DFT results

According to DFT (r2SCAN), Hg2SeTe (space group R3m, No. 160) (keeping the Cd2SeTe lattice) has a mean NN distance of 2.704 Å and an average distance from the Hg site to its 4 nearest neighbors of 2.750 Å.
At the DFT (PBEsol) level, yttrium niobate (YNbO4) (space group I-4m2, No. 119) (+2.4% (100) biaxial strain, out-of-plane dimension fixed) shows a mean NN distance of 2.029 Å, a smallest first-neighbour distance of yttrium of 2.174 Å and a longest Y–X distance (X = first-shell neighbor) of 2.191 Å.
At the DFT (PBEsol) level, Fe4PbSi3 (space group R3) (on the lattice of Fe4GeSi3) shows a mean NN distance of 2.251 Å and an average distance from the Pb site to its 13 nearest neighbors of 2.603 Å.
According to DFT (PBEsol), a freestanding sheet of HgSbSeS2 (strained +0.8% along both in-plane axes) has a mean NN distance of 2.415 Å, a vertical height h between the lowest and highest atoms of 5.271 Å, a smallest first-neighbour distance of sulfur of 2.363 Å and a longest S–X distance (X = first-shell neighbor) of 2.695 Å.
At the DFT (PBEsol) level, TiNbO4 (titanium niobium oxide) (space group Cmmm, No. 65) (-3% (100) biaxial strain, out-of-plane dimension fixed) shows a mean NN distance of 1.930 Å, a smallest first-neighbour distance of titanium of 1.898 Å and a longest Ti–X distance (X = first-shell neighbor) of 1.949 Å.
According to DFT (r2SCAN), Pt8GeSi7 (space group Pm, No. 6) (keeping the Ni8GeSi7 lattice) has a mean NN distance of 2.314 Å and an average distance from the Pt site to its 10 nearest neighbors of 2.487 Å.
According to DFT (PBE), Ca122 (CaFe2As2) (space group I4/mmm, No. 139) (keeping the BaFe2As2 lattice) has a mean NN distance of 2.637 Å and an average distance from the Ca site to its 22 nearest neighbors of 3.693 Å.
At the DFT (PBE) level, Ga2PAs (space group P3m1, No. 156) (keeping the Al2PAs lattice) shows a mean NN distance of 2.410 Å and an average distance from the Ga site to its 4 nearest neighbors of 2.433 Å.
According to DFT (PBEsol), ditantalum silicide (Ta2Si) (space group I4/mcm, No. 140) (+1.5% (001) biaxial strain, out-of-plane dimension fixed) has a mean NN distance of 2.609 Å, a smallest first-neighbour distance of silicon of 2.522 Å and a longest Si–X distance (X = first-shell neighbor) of 2.652 Å.
According to DFT (PBEsol), ZrSiCSn (space group P3m1, No. 156) (keeping the GeSiCSn lattice) has a mean NN distance of 2.155 Å and a mean radius of the first coordination shell around the zirconium site of 2.530 Å.
According to DFT (r2SCAN), HfZr2TiO8 (hafnium zirconium titanium oxide) (space group Cm, No. 8) (-3.6% [100] uniaxial strain, lateral dimensions fixed) has a mean NN distance of 1.991 Å, a smallest first-neighbour distance of titanium of 1.921 Å and a longest Ti–X distance (X = first-shell neighbor) of 2.012 Å.
At the DFT (r2SCAN) level, SrLaFeTiO6 (space group F-43m, No. 216) (keeping the BaLaFeTiO6 lattice) shows a mean NN distance of 2.131 Å and an average distance from the Sr site to its 12 nearest neighbors of 2.802 Å.
According to PBE+D3(BJ), Pd3TeSe5 (space group P3m1, No. 156) (keeping the Pt3TeSe5 lattice) has a mean NN distance of 2.565 Å and an average distance from the Pd site to its 6 nearest neighbors of 2.570 Å.
According to DFT (PBEsol), InGa5N6 (indium gallium nitride) (space group Cm, No. 8) (-1.5% (001) biaxial strain, out-of-plane dimension fixed) has a mean NN distance of 1.939 Å, a smallest first-neighbour distance of nitrogen of 1.900 Å and a longest N–X distance (X = first-shell neighbor) of 2.099 Å.
According to DFT (PBE), a freestanding sheet of HfTiAs2Br2 (strained +1% along both in-plane axes) has a mean NN distance of 2.617 Å, a vertical height h between the lowest and highest atoms of 3.219 Å, a smallest first-neighbour distance of hafnium of 2.608 Å and a longest Hf–X distance (X = first-shell neighbor) of 2.840 Å.
At the DFT (PBEsol) level, intermetallic Fe3Sn (space group P63/mmc, No. 194) (keeping the Fe3Ge lattice) shows a mean NN distance of 2.434 Å and an average distance from the Sn site to its 12 nearest neighbors of 2.566 Å.
At the DFT (PBE) level, Pb5SSeTe3 (space group I4mm) (+1.6% uniaxial strain along [001], other dimensions held) shows a mean NN distance of 3.045 Å, a smallest first-neighbour distance of selenium of 2.919 Å and a longest Se–X distance (X = first-shell neighbor) of 3.434 Å.
According to DFT (PBEsol), InAu2N (indium gold nitride) (space group P4/mmm, No. 123) (keeping the NaAu2N lattice) has a mean NN distance of 2.164 Å and an average distance from the In site to its 2 nearest neighbors of 2.438 Å.
At the DFT (PBEsol) level, potassium tetrafluoromanganate(II) (K2MnF4) (space group I4/mmm, No. 139) (+1.5% [110] uniaxial strain, lateral dimensions fixed) shows a mean NN distance of 2.231 Å, a smallest first-neighbour distance of manganese of 2.091 Å and a longest Mn–X distance (X = first-shell neighbor) of 2.104 Å.
At the PBE+D3(BJ) level, Ga4TeSeS2 (space group P3m1) (-3.6% biaxial strain in the (0001) plane, other dimensions held) shows a mean NN distance of 2.416 Å, a smallest first-neighbour distance of sulfur of 2.359 Å and a longest S–X distance (X = first-shell neighbor) of 2.362 Å.
According to DFT (PBE), Pb2BiTaO6 (lead bismuth tantalum oxide) (space group R-3, No. 148) (+2% [11-20] uniaxial strain, lateral dimensions fixed) has a mean NN distance of 2.170 Å, a smallest first-neighbour distance of oxygen of 2.014 Å and a longest O–X distance (X = first-shell neighbor) of 2.027 Å.
According to DFT (PBEsol), a sheet of SnCdSSe (on the lattice of SnGeSSe) has a mean NN distance of 2.583 Å, a vertical height h between the lowest and highest atoms of 2.819 Å and an average distance from the Cd site to its 3 nearest neighbors of 2.559 Å.
According to DFT (r2SCAN), Pb4CCl4 (space group I4/mmm, No. 139) (keeping the Cd4CCl4 lattice) has a mean NN distance of 2.603 Å and a mean radius of the first coordination shell around the lead site of 2.405 Å.
According to DFT (r2SCAN), TaNb7C4N4 (space group C2, No. 5) (+2.4% (001) biaxial strain, out-of-plane dimension fixed) has a mean NN distance of 2.249 Å, a smallest first-neighbour distance of tantalum of 2.248 Å and a longest Ta–X distance (X = first-shell neighbor) of 2.269 Å.